Calculated properties

Task: estimate the r2SCAN meta-GGA result for LaNiN3 (space group Cmmm, no. 65).
Answer: states at the Fermi level per eV per atom of its element (La 5d) 0.052, states at the Fermi level per eV per atom of its element (La 4f) 0.020, states at the Fermi level per eV per atom of its element (Ni 3d) 0.17 and states at the Fermi level per eV per atom of its element (N 2p) 0.10